amorphous Si61Zr39 oxide by r2SCAN+rVV10 (remark: a learned potential made the glass; this method failed its lab check; its conductivities tend to be low) => vibrational thermal conductivity at 100 K in the Allen–Feldman model 0.402 W/mK, vibrational thermal conductivity at 150 K in the Allen–Feldman model 0.539 W/mK, vibrational thermal conductivity at 200 K in the Allen–Feldman model 0.631 W/mK, vibrational thermal conductivity at 250 K in the Allen–Feldman model 0.698 W/mK, vibrational thermal conductivity at 400 K in the Allen–Feldman model 0.817 W/mK, vibrational thermal conductivity at 500 K in the Allen–Feldman model 0.860 W/mK
amorphous Si62Al38 oxynitride with 15% N by r2SCAN+rVV10 (remark: a learned potential made the glass; the cells have voids; this method failed its lab check; its conductivities tend to be low) => vibrational thermal conductivity at 100 K in the Allen–Feldman model 0.473 W/mK, vibrational thermal conductivity at 150 K in the Allen–Feldman model 0.702 W/mK, vibrational thermal conductivity at 200 K in the Allen–Feldman model 0.867 W/mK, vibrational thermal conductivity at 250 K in the Allen–Feldman model 0.988 W/mK, vibrational thermal conductivity at 400 K in the Allen–Feldman model 1.20 W/mK, vibrational thermal conductivity at 500 K in the Allen–Feldman model 1.27 W/mK
C27Si73 glass (ρ = 2.321 g/cm³) by r2SCAN+rVV10 (remark: a learned potential made the glass; this method failed its lab check; its conductivities tend to be low) => vibrational thermal conductivity at 600 K in the Allen–Feldman model 0.813 W/mK
La2O3-TiO2-ZrO2-HfO2 glass (molar ratio 32.5:30.5:21.2:15.9) by r2SCAN+rVV10 (remark: a learned potential made the glass; this method failed its lab check; its conductivities tend to be low) => vibrational thermal conductivity at 100 K in the Allen–Feldman model 0.413 W/mK, vibrational thermal conductivity at 150 K in the Allen–Feldman model 0.563 W/mK, vibrational thermal conductivity at 200 K in the Allen–Feldman model 0.671 W/mK, vibrational thermal conductivity at 250 K in the Allen–Feldman model 0.747 W/mK, vibrational thermal conductivity at 400 K in the Allen–Feldman model 0.864 W/mK, vibrational thermal conductivity at 500 K in the Allen–Feldman model 0.900 W/mK
Te50Se39As11 glass by r2SCAN+rVV10 (remark: a learned potential made the glass; this method failed its lab check; its conductivities tend to be low) => vibrational thermal conductivity at 100 K in the Allen–Feldman model 0.131 W/mK, vibrational thermal conductivity at 150 K in the Allen–Feldman model 0.136 W/mK, vibrational thermal conductivity at 200 K in the Allen–Feldman model 0.138 W/mK, vibrational thermal conductivity at 250 K in the Allen–Feldman model 0.139 W/mK, vibrational thermal conductivity at 400 K in the Allen–Feldman model 0.140 W/mK, vibrational thermal conductivity at 500 K in the Allen–Feldman model 0.140 W/mK
Te39Ge36S25 glass by r2SCAN+rVV10 (remark: a learned potential made the glass; this method failed its lab check; its conductivities tend to be low) => vibrational thermal conductivity at 100 K in the Allen–Feldman model 0.129 W/mK, vibrational thermal conductivity at 150 K in the Allen–Feldman model 0.137 W/mK, vibrational thermal conductivity at 200 K in the Allen–Feldman model 0.140 W/mK, vibrational thermal conductivity at 250 K in the Allen–Feldman model 0.142 W/mK, vibrational thermal conductivity at 400 K in the Allen–Feldman model 0.144 W/mK, vibrational thermal conductivity at 500 K in the Allen–Feldman model 0.144 W/mK
HfO2-ZrO2-La2O3 glass (molar ratio 67:23.1:9.9) by r2SCAN+rVV10 (remark: a learned potential made the glass; this method failed its lab check; its conductivities tend to be low) => vibrational thermal conductivity at 600 K in the Allen–Feldman model 0.935 W/mK
Al2O3-CaO-SiO2 glass (molar ratio 37.9:35.9:26.2) by r2SCAN+rVV10 (remark: a learned potential made the glass; this method failed its lab check; its conductivities tend to be low) => vibrational thermal conductivity at 100 K in the Allen–Feldman model 0.503 W/mK, vibrational thermal conductivity at 150 K in the Allen–Feldman model 0.729 W/mK, vibrational thermal conductivity at 200 K in the Allen–Feldman model 0.887 W/mK, vibrational thermal conductivity at 250 K in the Allen–Feldman model 0.999 W/mK, vibrational thermal conductivity at 400 K in the Allen–Feldman model 1.18 W/mK, vibrational thermal conductivity at 500 K in the Allen–Feldman model 1.24 W/mK